First-principles data

formula, case, theory, remark, adsorption energy before reaction (negative if bound) [eV], reaction energy (from the separated reactants to the separated products) [eV], "reaction energy (from the separated reactants to the adsorbed products, before desorption) [eV]", desorption energy of the gaseous product [eV]
α-cristobalite SiO2(101) with 4.9 single silanols per nm², "reaction O-SnBr3* + H2O → O-SnBr2(OH)* + HBr (co-reactant's ligand exchange; following O-H* + SnBr4 → O-SnBr3* + HBr; the grafted Sn is bonded to one O of the surface), 1.63 nm² cell", RPBE//r2SCAN+rVV10, not checked against measurements, -0.33, 0.56, 0.51, 0.05